Computed values

CrZnO3 [R-3, No. 148] by DFT (r2SCAN) → density 5.599 g/cm³, mean distance to the nearest neighbour 1.909 Å, lattice constant a 4.981 Å, lattice constant c 13.70 Å, mean distance from the Cr site to its 6 nearest neighbours 1.913 Å